First-principles data

non-resonant production of the fragment ion pair Ir⁻ + NH₃⁺ by electron impact on gaseous Ir(NH₃)
functional: PBE0-D3(BJ)//ωB97X-D3(BJ)
remark: not checked against measurements
E_th (thermochemical, 0 K): 9.55 eV

aniline adsorbed on Si(110), with one H on each top Si atom, 0.80 intact molecules per nm²
functional: ωB97M-V//r2SCAN+rVV10
remark: not checked against measurements
adsorption energy E_ads (negative = exothermic): -0.58 eV

step WOF₄* + Si* → WOF₃* + SiF* on the Si-terminated (112) facet of the tetragonal phase of WSi₂
functional: r2SCAN+rVV10//rev-vdW-DF2
remark: the same calculation in rev-vdW-DF2 missed its lab check
barrier height from the separately adsorbed reactants: 0.46 eV

Ca and Ti co-doped wurtzite AlN (8.33% and 8.33% of cation sites, respectively), (0001) layer biaxially strained by +1%, one Al₄₀Ca₄Ti₄N₄₈ quasirandom cell, no configurational averaging
functional: DFT-LDA
remark: not checked against measurements
a: 3.194 Å
c-axis lattice parameter: 4.932 Å

single Bi atom on freestanding 1H-WS₂ monolayer with an S divacancy formed by removing the top and bottom S atoms of one column, at the highest point of the minimum-energy path through the sheet
functional: r2SCAN+rVV10
out-of-plane distance from the centre plane of the sheet: 0.00 Å
Bi Bader charge: -0.13 e
Hirshfeld magnetic moment of Bi: 0.02 μ_B
total spin magnetic moment: 1 μ_B
nearest-neighbour Bi–W distance: 2.55 Å
E_def(sheet): 6.87 eV

low-density amorphous InGaZnO₄ (4.75 g/cm³), O atom (bonded to 2 In, 1 Ga and 1 Zn; 3.53 Å from the defect) at an O vacancy (charge 0; the missing O was bonded to 3 In and 1 Ga; nearest metals In at 1.6 Å, In at 2.2 Å, In at 2.5 Å, Ga at 2.6 Å and Zn at 3.4 Å)
functional: r2SCAN meta-GGA
remark: not checked against measurements; a learned potential made the glass; with the core hole its sign may differ
initial-state O 1s core-level shift (CLS) from the mean O binding energy in the defect-free film: 0.09 eV
ΔE_B(O 1s, initial state) with respect to the same site in the defect-free cell: -0.09 eV

[Cd(C₃H₃N₂)(H₂O)₅]⁺ cation in water, octahedral, singlet, ligand bound by 1 ring N; ligand, in any protonation state: pyrazole
functional: B3LYP-D4/C-PCM with no outer waters
Cd-N(ring) coordination bond length: 2.205 Å
min. Cd–water bond length: 2.341 Å
maximum Cd–O(water) bond length: 2.440 Å

amorphous In-Zn oxide (In:Zn = 1:2), In atom (bonded to 5 O; 3.90 Å from the defect) at an O vacancy (charge 0; the missing O was bonded to 3 In and 1 Zn; nearest metals In at 1.2 Å, Zn at 2.1 Å, In at 2.3 Å, In at 3.1 Å and In at 3.2 Å)
functional: LAK on r2SCAN geometries
remark: such values missed their lab check, which had only other elements; a learned potential made the glass; the structure isn't a minimum in HSE06
nuclear quadrupole interaction constant C_Q(¹¹⁵In): -148 MHz

the aqueous cleavage of the Ga-As bond of Ga(OH)2(H2O)-AsH2 (a cluster model of GaAs) by water, 1 further explicit water, in pure water, hydrolysis
functional: ωB97M-V/C-PCM//B3LYP-D4
remark: this method missed its lab check; the change with temperature is unreliable; the metal has fewer neighbors than in many solids, so may react far more easily than its film; the metal may hold too few waters; ωB97M-V's barriers on metals are below measured ones
log₁₀(k_TST/s⁻¹) per bond (pure H₂O, 80 °C): -1.3
log₁₀(k_TST/s⁻¹) per bond (pure H₂O, 160 °C): -0.1

Rh in Fm-3m, under a constant hydrostatic pressure of 4 GPa, in shear on (111) along [11-2], other stresses relaxed, stress and strain counted from the hydrostatic state
functional: RPBE
true stress in shear at 15.3% strain: 11.9 GPa
true stress in shear at 17.5% strain: 11.6 GPa
true stress in shear at 21% strain: 9.90 GPa

α-cristobalite SiO₂(101) with 4.9 Q³ silanols/nm², Al atom (bonded to 3 Cl, and to O of the surface) of intact adsorbed Al2Cl6, adsorbed at a surface density of 0.61 × 10¹⁴ per cm²
functional: r2SCAN+rVV10
remark: partly dissociated, with a bond stretched by over 18%; at best metastable, as a reacted form is lower
smallest bond length d(Al–Cl): 2.08 Å
distance from Al to its farthest bonded Cl neighbor: 2.25 Å
Al–O bond length to the surface: 1.86 Å
Δz above the uppermost heavy atom of the adsorbate-free surface: 1.5 Å

interstitial Ge in amorphous TiN, inserted into the largest voids, then relaxed, average over sites
functional: r2SCAN meta-GGA
remark: a learned potential made the glass
net Bader charge on Ge in the relaxed resting position: 0.07 e
volume of the Bader basin of Ge at its resting site: 17.2 Å3
on-site magnetic moment of germanium in its relaxed configuration: 0.0 μ_B
relaxed NN distance around Ge: 1.96 Å

amorphous In-Ga-Zn oxide (In:Ga:Zn = 2:1:1), H atom (of a hydroxyl; nearest O at 1.007 and 1.64 Å; its O has Zn at 2.00 Å (which has 5 O), In at 2.18 Å (6 O), In at 2.25 Å (6 O)) at interstitial H (charge +1; as a hydroxyl; nearest metals Ga at 2.4 Å, In at 2.5 Å, Zn at 2.6 Å, In at 2.6 Å and Zn at 3.0 Å)
functional: r2SCAN meta-GGA
remark: such values missed their lab check, which had only other elements; a learned potential made the glass
²H C_Q: 0.175 MHz
electric field gradient asymmetry parameter: 0.05

surface reaction HBr(ads) → Br(ads) + H(ads) on Si-terminated C49-phase TiSi₂(021) (a < c < b setting)
functional: RPBE//rev-vdW-DF2
E_a from the adsorbed reactant: 0.08 eV
E_TS − E(gas-phase reactant): 0.10 eV

gas-phase reaction PMe2(NMe2) → PMe2 + NMe2
functional: a collision-limit estimate on CCSD(T)//PBE0-D3(BJ)
remark: not checked against measurements
maximum possible log10 k∞ at 200 °C, k∞ in s⁻¹: -12.7
maximum possible log10 k∞ at 300 °C, k∞ in s⁻¹: -7.1
maximum possible log10 k∞ at 400 °C, k∞ in s⁻¹: -3.2

pair of identically oriented GaSe monolayers stacked as AbbA BccB, stacking listed bottom to top, anions in uppercase
functional: r2SCAN+rVV10
remark: not checked against measurements
theoretical energy band gap: 2.05 eV

Al at the Σ11 symmetric tilt grain boundary of bcc Mo with boundary plane (113) and tilt axis [11̄0], 1 solute atom per 0.99 nm²
functional: r2SCAN meta-GGA
remark: only its sign was checked against measurements
ΔW_sep per solute atom (Rice-Wang), solute at the most stable site of either fracture surface, negative for embrittlement: -0.57 eV
segregation-induced change in ideal work of fracture per unit area, solute at its most stable site on either fracture surface: -0.09 J/m^2

bare ruthenium(0001), reaction Hf(NMe2)4 → Hf(NMe2)3* + NMe2* (Hf(NMe2)4 = tetrakis(dimethylamido)hafnium) at a full inhibitor layer of methanesulfonic acid (bound by MeSO3H → CH3SO3* + ½ H2; 5.7 per nm²), 1.57 nm² periodic slab, gas held at 10 Pa
functional: transition-state theory on optB88-vdW//r2SCAN+rVV10
remark: not checked against measurements; a structure isn't fully relaxed; an inhibitor lifts off the surface, over an unknown barrier; from a constrained structure, not a true saddle; includes a rearrangement of the surface; the inhibitors move aside, over an unknown barrier; with estimated vibrations
log10 k_fwd (k_fwd in s⁻¹, adsorbed reactant) at 250 °C: -27.3

unsupported 6-cation-layer (010) slab cleaved from ferroelectric o-HfO₂ (Pca21), bulk P along [001], NH₃ surface density of 2 per 26 Å² on each of the two faces
functional: r2SCAN+rVV10
remark: not checked against measurements; the lowest empty level may be a vacuum state; sensitive to the arrangement of H; the k-mesh can miss a band edge
mean of the top- and bottom-surface EAs: 0.55 eV
theoretical energy band gap (counting any surface states): 4.30 eV

bare tungsten(110), reaction SiH(NMe2)3 → Si(NMe2)3* + H* (SiH(NMe2)3 = tris(dimethylamino)silane) at a full inhibitor layer of aniline (bound by aniline → C6H6N* + ½ H2; 2.0 per nm²), less one molecule per cell,, 1.48 nm² periodic slab, gas held at 10 Pa
functional: transition-state theory on optB88-vdW//r2SCAN+rVV10
remark: not checked against measurements; from a constrained structure, not a true saddle; with estimated vibrations
log10 of the site-normalised net rate (s⁻¹) at 150 °C, parallel reactions not considered: 4.3
log10 of the site-normalised net rate (s⁻¹) at 250 °C, parallel reactions not considered: 4.3
log10 of the site-normalised net rate (s⁻¹) at 350 °C, parallel reactions not considered: 4.2

CuSe in Cmcm, r2SCAN structure, axes a < b < c
functional: LAK + Boltzmann transport with a constant mean free path
remark: the same calculation in r2SCAN missed its lab check; a component's sign depends on the scattering that is assumed; so anisotropic that a polycrystal's value can lie far from the mean
295 K ordinary Hall coeff. (low field, B along a, − for electrons, + for holes): 1.83 ×10⁻¹⁰ m³/C
weak-field ordinary Hall coefficient at 295 K with the magnetic field along the b axis: 7.46 ×10⁻¹⁰ m³/C
295 K low-field ordinary Hall coefficient (B along c, electrons negative, holes positive): 7.68 ×10⁻¹⁰ m³/C
orientationally averaged weak-field ordinary Hall coefficient at 295 K: 5.66 ×10⁻¹⁰ m³/C

Al–Ce co-doped polar o-phase Hf₀.₅Zr₀.₅O₂ (Pca2_1) with Al on 12.5% and Ce on 6.25% of cation sites, compensated by vacancies on 3.12% of O sites, stress-free, one Hf₁₃Zr₁₃Al₄Ce₂O₆₂ SQS, monodomain, 1 = long axis, 3 = polarization direction with fluorite as the nonpolar reference
functional: r2SCAN+rVV10
remark: not checked against measurements
d33,f (clamped film, along c): -6.18 pm/V

gas-phase reaction Hf(CH3O)(MeCp)2(CH3) → Hf(MeCp)2(CH3) + CH3O
functional: a collision-limit estimate on ωB97M-V//PBE0-D3(BJ) with Lindemann falloff
remark: not checked against measurements
log k upper limit (base 10, k in s⁻¹) at 300 °C and 100 Pa N₂: -21.0

amorphous InGaZnO_x (In/Ga/Zn molar ratio 4/1/1), H atom (neighbours Zn at 1.61 Å (which has 3 O), In at 1.82 Å (4 O); nearest O at 2.25 and 2.49 Å) at interstitial H (charge -1; as H on metal; nearest metals Zn at 1.6 Å, In at 1.8 Å, In at 3.0 Å, Ga at 3.2 Å and In at 3.2 Å)
functional: LAK on r2SCAN geometries
remark: such values missed their lab check, which had only other elements; a learned potential made the glass; usually not the lowest form at this charge
²H C_Q: 0.064 MHz
electric field gradient asymmetry parameter: 0.63